RhP3H6 (R-3c) by hybrid DFT (HSE06) -> calculated band gap E_g 1.74 eV
K2MgGe4 (F-43m, No. 216) by DFT (r2SCAN) -> calculated band gap E_g 1.14 eV